{"formula": "Pd2Ag2Al", "sg": "I4/mmm, No. 139", "case": "+1.5% shear strain between [100] and [001]", "xc": "mBEEF", "electronic DOS in a window of about ±0.2 eV centered on the Fermi energy [states/eV per atom]": 0.250, "strain energy per atom [meV/atom]": 0.513, "shear component of the stress tensor [GPa]": 0.799}
{"formula": "VAg", "sg": "P4/nmm, No. 129", "case": "on the lattice of TiAg", "xc": "DFT-LDA", "remark": "doubtful: the cell isn't fully relaxed", "electronic DOS in a window of about ±0.2 eV centered on the Fermi energy [states/eV per atom]": 1.316, "Fermi-surface average of vF [10⁵ m/s]": 2.478, "degree of spin polarisation around EF [%]": 21.42, "maximum site-projected spin moment [μ_B]": 0.660}
{"formula": "HfTaSi2", "sg": "P4/mmm, No. 123", "xc": "r²SCAN", "electronic DOS in a window of about ±0.2 eV centered on the Fermi energy [states/eV per atom]": 0.570, "Fermi-surface average of vF [10⁵ m/s]": 5.665, "ħω_p (directional average) [eV]": 7.073, "Drude plasma frequency for light polarized in the basal plane [eV]": 7.217, "c-axis Drude plasma frequency [eV]": 6.776, "directionally averaged resistivity–mean free path product [10⁻¹⁶ Ω m²]": 7.541}
{"formula": "CaYNi2As2", "sg": "P-3m1, No. 164", "xc": "HSE", "electronic DOS in a window of about ±0.2 eV centered on the Fermi energy [states/eV per atom]": 0.202}
{"formula": "Nb3C2", "sg": "P-3m1, No. 164", "xc": "r²SCAN", "electronic DOS in a window of about ±0.2 eV centered on the Fermi energy [states/eV per atom]": 0.515, "ħω_p (directional average) [eV]": 4.286, "Drude plasma frequency for light polarized in the basal plane [eV]": 4.719, "c-axis Drude plasma frequency [eV]": 3.251, "directionally averaged resistivity–mean free path product [10⁻¹⁶ Ω m²]": 12.53, "product of resistivity and electron mean free path in the ab plane [10⁻¹⁶ Ω m²]": 10.78}
{"formula": "Nb2Ta2CN3", "sg": "Pm, No. 6", "xc": "r²SCAN", "electronic DOS in a window of about ±0.2 eV centered on the Fermi energy [states/eV per atom]": 0.406}
{"formula": "V4FeNi", "sg": "P4/mmm, No. 123", "xc": "GGA-PBEsol", "electronic DOS in a window of about ±0.2 eV centered on the Fermi energy [states/eV per atom]": 1.342, "degree of spin polarisation around EF [%]": 9.43, "G_VRH [GPa]": 51.90, "E_Hill [GPa]": 144.1, "c11 [GPa]": 261.7, "c12 [GPa]": 219.4}
{"formula": "HfBe2", "sg": "P6/mmm, No. 191", "xc": "r²SCAN", "electronic DOS in a window of about ±0.2 eV centered on the Fermi energy [states/eV per atom]": 0.488, "Fermi-surface average of vF [10⁵ m/s]": 5.565, "ħω_p (directional average) [eV]": 5.542, "Drude plasma frequency for light polarized in the basal plane [eV]": 5.062, "c-axis Drude plasma frequency [eV]": 6.395, "directionally averaged resistivity–mean free path product [10⁻¹⁶ Ω m²]": 9.035}
{"formula": "zinc(II) selenide (ZnSe)", "sg": "Fm-3m, No. 225", "xc": "rMGGAC", "electronic DOS in a window of about ±0.2 eV centered on the Fermi energy [states/eV per atom]": 0.205, "Fermi-surface average of vF [10⁵ m/s]": 3.605}
{"formula": "AuAg", "sg": "Pmmn, No. 59", "xc": "AM05", "electronic DOS in a window of about ±0.2 eV centered on the Fermi energy [states/eV per atom]": 0.254, "Fermi-surface average of vF [10⁵ m/s]": 11.35}
{"formula": "IrPtAl2", "sg": "Cmmm, No. 65", "xc": "r2SCAN+SOC", "electronic DOS in a window of about ±0.2 eV centered on the Fermi energy [states/eV per atom]": 0.225, "Fermi-surface average of vF [10⁵ m/s]": 9.197}
{"formula": "Ag2CuSbTe4", "sg": "I-42m", "xc": "HSE", "electronic DOS in a window of about ±0.2 eV centered on the Fermi energy [states/eV per atom]": 0.058, "G_VRH [GPa]": 15.38, "E_Hill [GPa]": 41.06, "c11 [GPa]": 53.08, "c12 [GPa]": 34.30, "c13 [GPa]": 35.51}
{"formula": "Ga2NP", "sg": "P3m1, No. 156", "case": "+1.2% biaxial strain in the (10-10) plane", "xc": "GGA-PBEsol", "remark": "doubtful: the average over energy may be far from the value at the Fermi level itself, and can even change the other way", "electronic DOS in a window of about ±0.2 eV centered on the Fermi energy [states/eV per atom]": 0.088}
{"formula": "Cr4Ru", "sg": "I4/m, No. 87", "case": "+2% biaxial strain in the (001) plane", "xc": "r²SCAN", "electronic DOS in a window of about ±0.2 eV centered on the Fermi energy [states/eV per atom]": 1.094, "strain energy per atom [meV/atom]": 15.07, "avg. in-plane stress (+ = tension) [GPa]": 9.850}
{"formula": "Ti4InC2Se", "sg": "P-6m2, No. 187", "xc": "HSE12", "electronic DOS in a window of about ±0.2 eV centered on the Fermi energy [states/eV per atom]": 0.172}
{"formula": "Au3Ag4", "sg": "Immm, No. 71", "case": "+3.6% uniaxial strain along [010]", "xc": "r²SCAN", "electronic DOS in a window of about ±0.2 eV centered on the Fermi energy [states/eV per atom]": 0.234, "strain energy per atom [meV/atom]": 4.130, "uniaxial stress (+ tensile, − compressive) [GPa]": 2.184}
{"formula": "TiNbAu", "sg": "P4/nmm", "case": "+2.4% uniaxial strain along [100]", "xc": "HSE", "electronic DOS in a window of about ±0.2 eV centered on the Fermi energy [states/eV per atom]": 0.664, "strain energy per atom [meV/atom]": 3.154, "uniaxial stress (+ tensile, − compressive) [GPa]": 2.807}
{"formula": "BaAg2PtAu", "sg": "I4mm, No. 107", "case": "on the lattice of BaMg2PtAu", "xc": "HSE", "electronic DOS in a window of about ±0.2 eV centered on the Fermi energy [states/eV per atom]": 0.288}
{"formula": "TaMo4", "sg": "I4/m, No. 87", "case": "+1.2% biaxial strain in the (001) plane", "xc": "DFT-LDA", "electronic DOS in a window of about ±0.2 eV centered on the Fermi energy [states/eV per atom]": 0.507}
{"formula": "Y2ZrScP2", "sg": "Immm, No. 71", "case": "-0.8% biaxial strain in the (001) plane", "xc": "WC", "electronic DOS in a window of about ±0.2 eV centered on the Fermi energy [states/eV per atom]": 1.091, "strain energy per atom [meV/atom]": 1.235, "avg. in-plane stress (+ = tension) [GPa]": -1.648}
{"formula": "Ti3W2Zn", "sg": "Cmmm, No. 65", "xc": "LDA (VWN)", "electronic DOS in a window of about ±0.2 eV centered on the Fermi energy [states/eV per atom]": 0.993}
{"formula": "Sr3CuAg2As3", "sg": "R32, No. 155", "xc": "GGA-PBEsol", "electronic DOS in a window of about ±0.2 eV centered on the Fermi energy [states/eV per atom]": 0.202}
{"formula": "Ga4AlN2As3", "sg": "R3m, No. 160", "case": "+1% biaxial strain in the (0001) plane", "xc": "r²SCAN", "electronic DOS in a window of about ±0.2 eV centered on the Fermi energy [states/eV per atom]": 0.090, "strain energy per atom [meV/atom]": 2.033, "avg. in-plane stress (+ = tension) [GPa]": 1.784}
{"formula": "NbAg", "sg": "P4/nmm", "xc": "GGA-PBEsol", "electronic DOS in a window of about ±0.2 eV centered on the Fermi energy [states/eV per atom]": 0.745}